Calculated properties

[DFT (LDA)] Al2AsP in R-3m, rhombohedral: density of states within about 0.2 eV of the Fermi level = 0.316 states/eV per atom, mean Fermi velocity = 7.182 10⁵ m/s
[DFT-PBEsol] HfMoN2 in P-6m2: density of states within about 0.2 eV of the Fermi level = 0.612 states/eV per atom, mean Fermi velocity = 2.791 10⁵ m/s, shear modulus (Hill average) = 133.1 GPa, Young's modulus (Hill average) = 349.4 GPa, elastic constant C11 = 500.9 GPa, elastic constant C12 = 202.8 GPa
[DFT-PBEsol] B2 AgSc in Pm-3m, cubic, +3% strain applied along the [001] axis: density of states within about 0.2 eV of the Fermi level = 0.849 states/eV per atom, mean Fermi velocity = 4.368 10⁵ m/s, Drude plasma energy (mean over directions) = 5.052 eV, Drude plasma energy (in the basal plane) = 4.991 eV, Drude plasma energy (along c) = 5.172 eV, resistivity times mean free path, ρλ (mean over directions) = 9.951 10⁻¹⁶ Ω m²
[DFT-PBEsol] CuTaW2 in P4mm, tetragonal: density of states within about 0.2 eV of the Fermi level = 0.437 states/eV per atom, mean Fermi velocity = 3.887 10⁵ m/s, shear modulus (Hill average) = 107.0 GPa, Young's modulus (Hill average) = 281.6 GPa, elastic constant C11 = 384.6 GPa, elastic constant C12 = 203.9 GPa
[PW91] W in Im-3m, cubic: density of states within about 0.2 eV of the Fermi level = 0.455 states/eV per atom, mean Fermi velocity = 8.269 10⁵ m/s
[optB88-vdW] HfSi4Ti in F222, orthorhombic: density of states within about 0.2 eV of the Fermi level = 0.352 states/eV per atom
[DFT-PBEsol] CaNi2P2 in I4/mmm, tetragonal, using the YNi2P2 cell parameters: density of states within about 0.2 eV of the Fermi level = 0.431 states/eV per atom, Drude plasma energy (mean over directions) = 4.696 eV, Drude plasma energy (in the basal plane) = 4.267 eV, Drude plasma energy (along c) = 5.453 eV, resistivity times mean free path, ρλ (mean over directions) = 11.98 10⁻¹⁶ Ω m², resistivity times mean free path, ρλ (in the basal plane) = 13.79 10⁻¹⁶ Ω m²
[revPBE] fcc Ca in Fm-3m, cubic: density of states within about 0.2 eV of the Fermi level = 1.321 states/eV per atom, mean Fermi velocity = 4.072 10⁵ m/s
[DFT-PBEsol] AlB2-type B2Y: density of states within about 0.2 eV of the Fermi level = 0.330 states/eV per atom, mean Fermi velocity = 6.010 10⁵ m/s, Drude plasma energy (mean over directions) = 5.272 eV, Drude plasma energy (in the basal plane) = 5.488 eV, Drude plasma energy (along c) = 4.813 eV, resistivity times mean free path, ρλ (mean over directions) = 11.24 10⁻¹⁶ Ω m²
[DFT-PBEsol] Si2Sn2Sr in P-3m1, trigonal, using the SrAl2Si2 cell parameters: density of states within about 0.2 eV of the Fermi level = 0.412 states/eV per atom, Drude plasma energy (mean over directions) = 4.962 eV, Drude plasma energy (in the basal plane) = 4.694 eV, Drude plasma energy (along c) = 5.458 eV, resistivity times mean free path, ρλ (mean over directions) = 16.05 10⁻¹⁶ Ω m², resistivity times mean free path, ρλ (in the basal plane) = 18.85 10⁻¹⁶ Ω m²
[DFT-r2SCAN] BLaNV in P4/nmm, tetragonal, using the LaNiBN cell parameters: density of states within about 0.2 eV of the Fermi level = 0.633 states/eV per atom
[r²SCAN+SOC] D019 InTi3 in P63/mmc, hexagonal (remark: doubtful): density of states within about 0.2 eV of the Fermi level = 0.762 states/eV per atom
[DFT-r2SCAN] CHf2N in R-3m, rhombohedral: density of states within about 0.2 eV of the Fermi level = 0.214 states/eV per atom, mean Fermi velocity = 9.508 10⁵ m/s, Drude plasma energy (mean over directions) = 7.033 eV, Drude plasma energy (in the basal plane) = 7.131 eV, Drude plasma energy (along c) = 6.833 eV, resistivity times mean free path, ρλ (mean over directions) = 10.30 10⁻¹⁶ Ω m²
[DFT-PBE] AgPt in P-3m1, on the lattice of AgAl: density of states within about 0.2 eV of the Fermi level = 0.836 states/eV per atom
[AM05] alpha-Sn in Fd-3m, cubic, -2.4% strain applied along the [110] axis: density of states within about 0.2 eV of the Fermi level = 0.067 states/eV per atom, energy relative to the unstrained cell = 3.327 meV/atom, uniaxial stress, positive in tension = -1.319 GPa
[DFT-r2SCAN] B2 BePd in Pm-3m, cubic: density of states within about 0.2 eV of the Fermi level = 0.394 states/eV per atom, mean Fermi velocity = 6.298 10⁵ m/s, Drude plasma energy (mean over directions) = 7.297 eV, resistivity times mean free path, ρλ (mean over directions) = 7.785 10⁻¹⁶ Ω m²